{"formula": "Mo4Cr", "sg": "I4/m", "xc": "r²SCAN+rVV10", "density of states within about 0.2 eV of the Fermi level [states/eV per atom]": 0.615}
{"formula": "HgZn4S4Se", "sg": "Imm2", "xc": "PET-OMat-S (machine-learned potential)", "shear modulus (Hill average) [GPa]": 27.70, "Young's modulus (Hill average) [GPa]": 72.24, "Poisson's ratio (Hill average)": 0.304, "longitudinal speed of sound in a polycrystal [km/s]": 4.422, "transverse speed of sound in a polycrystal [km/s]": 2.347, "elastic Debye temperature [K]": 278.3}
{"formula": "PdBr3", "sg": "C2/m", "case": "sheet, 1 layer", "xc": "TASK", "remark": "doubtful: the average over energy may be far from the value at the Fermi level itself, and can even change the other way", "density of states within about 0.2 eV of the Fermi level [states/eV per atom]": 1.486}
{"formula": "Se2 Te3 Zn5", "sg": "Imm2, #44", "xc": "evGW0@r²SCAN", "computed widest gap near the Fermi level [eV]": 2.115, "computed gap between filled and empty levels [eV]": 2.115}